EAM (force field) predicts that the (0001) surface of hcp Ag (space group P63/mmc) (7.3 Å film) has a surface energy γ of 0.91 J/m^2. Measurements on Ag (Fm-3m) find a mean surface energy of 1.12 J/m² (at the melting point).
WC gives a (110) slab of Li2CuGe (space group #216) (8.5 Å film) (remark: doubtful: it includes the strain energy of another functional's geometry) a surface energy γ of 1.00 J/m^2.
MACE-MPA-0 (machine-learned potential) predicts that the (001) surface of Ruddlesden-Popper Ba2PbO4 (space group I4/mmm) (20.1 Å film) has a surface energy γ of 0.57 J/m^2.
r²SCAN predicts that a (100) slab of WGeSi (space group #72) (8.0 Å film) (remark: doubtful: it includes the strain energy of another functional's geometry) has a surface energy γ of 2.05 J/m^2.
MS2 gives a (110) slab of bcc indium (13.5 Å film) (remark: doubtful: it includes the strain energy of another functional's geometry) a surface energy γ of 0.49 J/m^2. Measurements on In (I4/mmm) find a mean surface energy of 0.63 J/m² (generally measured just below the melting point).
PET-OMat-S (machine-learned potential) predicts that a (110) slab of Ta2MoCo (space group #225) (6.6 Å film) has a surface energy γ of 2.36 J/m^2.
GGA-PBEsol predicts that a (11-20) slab of CoPd (space group #166) (7.9 Å film) has a surface energy γ of 2.07 J/m^2.
PET-OMat-S (machine-learned potential) gives a (100) slab of PtNiGe2 (space group #31) (7.2 Å film) a surface energy γ of 1.12 J/m^2.
GGA-PBEsol predicts that a (100) slab of SnBi (space group #119) (15.5 Å film) has a surface energy γ of 0.35 J/m^2.
MACE-MPA-0 (machine-learned potential) predicts that a (100) slab of LaMnFeGe2 (space group #119) (4.1 Å film) has a surface energy γ of 1.29 J/m^2.
GGA-PBE predicts that a (001) slab of rock-salt niobium carbide (13.3 Å film) (remark: doubtful: it includes the strain energy of another functional's geometry) has a surface energy γ of 1.34 J/m^2. As measured, NbC (Fm-3m) has a mean surface energy of 2.35 J/m².
GGA-PBE predicts that a (10-10) slab of CrMoN2 (space group #194) (9.6 Å film) (remark: doubtful) has a surface energy γ of 1.97 J/m^2.